Calculations on KAg2SbS4 (space group I-42m) with r2SCAN+rVV10 yield a first-order pressure coefficient of the electronic gap of -101 meV/GPa, a theoretical change in band gap per unit volumetric strain of 3.20 eV, a theoretical direct band gap deformation potential ∂Eg,dir/∂ln V of 4.72 eV and a bulk modulus under hydrostatic loading of 31.8 GPa.
With r2SCAN, we obtain for BaAl2TeO6 (space group C2/c) a first-order pressure coefficient of the electronic gap of 7.0 meV/GPa, a theoretical change in band gap per unit volumetric strain of -0.44 eV, a theoretical direct band gap deformation potential ∂Eg,dir/∂ln V of -0.31 eV and a bulk modulus under hydrostatic loading of 62.6 GPa.